{"compound": "(111) face of TiN with a full O adlayer, one-third H-capped, occupying the positions of the missing next N layer", "system": "surface Ti atom (bonded to 3 O, and to 2 O of the adsorbate; 0.6 Å above the adsorbate-free surface's top heavy atom) beside reacted O2 (turned into HO2 (with H from the slab, on Ti)), coverage = 1.08/nm2", "method": "r2SCAN on r2SCAN+rVV10 geometries", "remark": "an idealized termination; other products may be lower", "Bader effective charge of titanium in the ground state [e]": 2.20, "Bader charge of Ti with the core hole (hole charge included) [e]": 1.85}